Simulation summary

optB88-vdW//r²SCAN+rVV10 gives the reaction O-H* + HfI4 → O-HfI3* + HI on hydroxylated m-ZrO2(-111) with 4.5 × 10¹⁴ bridging OH/cm² (cell footprint 1.33 nm²) (remark: r2SCAN+rVV10 missed its lab check on barriers; a lower path may exist; includes a rearrangement of the surface; other bonds change too) an activation barrier (from the adsorbed state) of 1.11 eV.
CCSD(T)//ωB97X-D3(BJ) predicts that gaseous LaCl2I (name: dichloroiodolanthanum) (remark: not checked against measurements) has an adiabatic ionization energy of 9.15 eV and an adiabatic electron affinity of 1.69 eV.
LAK with a full core hole on r²SCAN geometries gives an O atom (neighbours Zn at 1.94 Å (which has 4 O), Zn at 2.00 Å (4 O), In at 2.12 Å (6 O), In at 2.15 Å (6 O)) in amorphous In-Zn-O with In:Zn = 1:3 (quenched, defect-free, sample ID 4, 1 eV broadening applied, energy calibrant: measured ZnO peak) (remark: not checked against measurements; a learned potential made the glass) a peak cross-section of the O K-edge absorption (1st of 2 peaks) of 1.20 Mb and a peak cross-section of the O K-edge absorption (2nd of 2 peaks) of 0.96 Mb.
rev-vdW-DF2 predicts that outward diffusion of H at the Al-terminated Al3Ti(110) surface (1.4 H atoms/nm², from its most stable site up to 2.15 Å deep to that on the surface) (remark: not checked against measurements) has an overall barrier (without zero-point energy) of 0.25 eV, a zero-point correction to the barrier of 0 eV and a rate prefactor (300 °C) of 7.6e+12 s⁻¹.
r²SCAN+rVV10 gives a Si dangling bond back-bonded to three O atoms near the interface of SiO2 on Si0.75Ge0.25(001) strained to Si (3.6 Å into the amorphous SiO2 from interface 2, total charge 0, reaction: Si• + H2 → Si-H + H) (remark: one path at one site in one model; the same calculation in HSE06 missed its lab check) a forward barrier of 0.47 eV.
rev-vdW-DF2 predicts that CH3O(ads) on Ru(0001) with an initial EtCp coverage of 1.3 per nm² (1.59 nm² of surface per periodic cell) has a net Bader charge on the adsorbate of -0.51 e, a work function change on adsorption of -0.21 eV and a highest harmonic wavenumber of the adsorbate of 2984 cm-1.
PBEsol + defect scattering theory gives a titanium substitutional in Ta (Im-3m) (remark: spin-orbit coupling would change it) a residual resistivity in the dilute limit of 0.596 μΩ cm per at.%.
LC-ωPBE-D3(BJ)/SMD//B3LYP-D4 predicts that the aqueous cleavage of the In-O bond of In(OH)2(H2O)-OSn(OH)3 (a cluster model of an oxide of In, Ga, Zn or Sn, such as IGZO or ITO) by oxalic acid (3 additional explicit H₂O, etchant at 1 mol L⁻¹, path starting with binding of the new group at the metal center) (remark: this method missed its lab check; no saddle was found, so a constrained structure stands in for it; includes the metal's uptake of water; the metal may hold too few waters; forms with a further bridge, which can be much lower, were left out) has a Gibbs energy of the second transition state relative to the separated reactants (In-O forms, 25 °C) of -12.1 kJ/mol.
RPBE//rev-vdW-DF2 gives the reaction Al(CH3)2Cl* → Al(CH3)2* + Cl* on Al-terminated γ-TiAl(110) (remark: this method puts whole depositions too far uphill) a reaction energy (each species adsorbed separately) of 0.33 eV.
CCSD(T)//ωB97X-D3(BJ) gives the gas-phase dissociation NHEt → C2H5 + NH (parent molecule: ethylaminyl radical) (remark: not checked against measurements) a bond dissociation energy at 0 K of 3.29 eV.
B3LYP-D4/C-PCM gives the aqueous-phase oxidation, with HO2⁻ as the oxidant, of the silicon–germanium bond in the Si(OSiH3)(GeH3)2-GeH3 cluster used to model SiGe under its native oxide (microsolvated by 3 additional H2O, c(etchant) = 1 mol/L, oxidation in multiple steps) (remark: this method missed its lab check; rough, as its top isn't a saddle; ωB97M-V's barriers for Ge and SiGe are far above those from measured etch rates) a Gibbs energy rise at 25 °C (between the two points that set ωB97M-V's barrier) of 25.0 kJ/mol.
ωB97M-V/SMD//B3LYP-D4 with 12 explicit outer waters plus a DLPNO-CCSD(T) correction found without them gives the aqueous equilibrium [Pb(NH3)(H2O)5]²⁺ + NH3 ⇌ [Pb(NH3)2(H2O)2]²⁺ + 3 H2O (remark: the same calculation in ωB97M-V/SMD missed its lab check; the method's mean absolute error on like measurements is 2.3 log units) a log10 of the binding constant at 25 °C of 2.6.
HSE06 on r²SCAN geometries gives an O atom (bonded to 3 In and 1 Ga; 3.67 Å from the defect) at interstitial H (charge +1; as a hydroxyl; nearest metals Ga at 2.3 Å, Ga at 2.5 Å, Ga at 2.6 Å, In at 2.7 Å and In at 3.5 Å) in a-InGaZnO (In:Ga:Zn = 2:2:1) (remark: such values missed their lab check; a learned potential made the glass; includes a lasting rearrangement of the glass) a quadrupole coupling C_Q of ¹⁷O of -3.42 MHz.
PBE0-D4//rev-vdW-DF2 predicts that the sublimation Al2(C6H12NO)2(Me)4(s) → Al2(C6H12NO)2(Me)4(g) (C6H12NO has SMILES CC([O-])=NC(C)(C)C) (molecular crystal, space group C2) (remark: the same calculation in rev-vdW-DF2 missed its lab check on differences between like compounds) has a static sublimation energy (no vibrations) of 113.7 kJ/mol, a sublimation enthalpy at 298 K of 108.1 kJ/mol and a D4 dispersion part of the static sublimation energy of 125.4 kJ/mol.
HSE06 on r²SCAN geometries predicts that a Zn atom (bonded to 4 O; 2.67 Å from the defect) at an O vacancy (charge +2; the missing O was bonded to 2 In and 1 Zn; nearest metals Zn at 2.0 Å, In at 2.1 Å, In at 2.3 Å, Zn at 2.7 Å and Zn at 3.1 Å) in amorphous InGaZnO4 (remark: such values missed their lab check; a learned potential made the glass) has a quadrupole coupling C_Q of ⁶⁷Zn of 21.6 MHz.
LAK on r²SCAN geometries gives an O atom (of a hydroxyl; neighbours In at 2.23 Å (which has 5 O), In at 2.26 Å (6 O), In at 2.31 Å (5 O); H at 0.995 Å; 1.0 Å from the defect) at interstitial H (charge +1; as a hydroxyl; nearest metals In at 2.6 Å, In at 2.6 Å, In at 2.7 Å, Ga at 2.8 Å and In at 3.0 Å) in a-InGaZnO (In:Ga:Zn = 4:2:3) (remark: such values missed their lab check; a learned potential made the glass) a quadrupole coupling C_Q of ¹⁷O of -4.78 MHz and a field-gradient asymmetry η of 0.25.
DFT (r2SCAN) gives SiO2 (P3121) (α-quartz type, equibiaxial tensile strain in the (0001) plane, relaxed along the plane normal) a biaxial modulus (at small strain) of 92.0 GPa.
DFT-PBEsol gives the Σ5 (310)[001] symmetric tilt grain boundary in rock-salt MgO (remark: not checked against measurements) a grain boundary energy of 1.617 J/m².
RPBE predicts that Ir (fcc) sigma-3 (111)[1-10] symmetric tilt grain boundary containing Th (solute concentration at the boundary of 1 atom/0.77 nm²) (remark: the same calculation in r2SCAN missed its lab check) has a segregation energy from a substitutional site in bulk Ir (negative if bound) (most stable site) of -0.18 eV.
RPBE + Boltzmann transport gives NiAs-type RhTe (remark: the same calculation in r2SCAN missed its lab check) a phonon-limited resistivity at 295 K (along a) of 26.5 μΩ cm, a phonon-limited resistivity at 295 K (along c) of 23.4 μΩ cm and a phonon-limited resistivity at 295 K (averaged over directions) of 25.4 μΩ cm.
r²SCAN+rVV10 gives the ligand transfer F* + AlCl(CH3)2 → Cl* + AlF(CH3)2, which hands Cl to a top Ga atom (originally bonded to 3 F and 2 O; already with 1 Cl in place of as many F) on fluorinated β-Ga2O3(010), with 11.6 F per nm² (1.37 nm² cell) (remark: not checked against measurements; the surface is metastable, as it has a lower form) an adsorption energy before reaction (negative if bound) of -2.15 eV.
transition-state theory on rev-vdW-DF2//r²SCAN+rVV10 gives the reaction Mo(NtBu)2(NMe2)2 → Mo(NtBu)2(NMe2)* + NMe2* (Mo(NtBu)2(NMe2)2 = bis(tert-butylimido)bis(dimethylamido)molybdenum) at a full inhibitor layer of trimethoxy(propyl)silane (bound by Si(nPr)(OMe)3 → SiC5H13O2* + CH2O* + ½ H2; 2.0 per nm²), less one molecule per cell, on bare Mo(110) (1.54 nm² cell, gas at 10 Pa) (remark: not checked against measurements; from a constrained structure, not a true saddle; the inhibitors move aside, over an unknown barrier; the top may be a constrained point on the way into the layer; with estimated vibrations) a log10 of the net rate per site in s⁻¹, ignoring competing reactions (150 °C) of -21.0, a log10 of the net rate per site in s⁻¹, ignoring competing reactions (250 °C) of -18.1 and a log10 of the net rate per site in s⁻¹, ignoring competing reactions (350 °C) of -16.2.
r²SCAN+rVV10//rev-vdW-DF2 predicts that decomposition of adsorbed CH2OH to adsorbed CH2 and adsorbed OH on the Rh(111) surface (remark: not checked against measurements; the slab's lower magnetic state isn't used) has a reaction energy (each species adsorbed separately) of -0.44 eV.
r²SCAN+rVV10//rev-vdW-DF2 gives CHCHCHCHCH(a) → CHCHCHCHC(a) + H(a) on the W(110) facet (remark: not checked against measurements) a reaction energy (each species adsorbed separately) of -0.68 eV.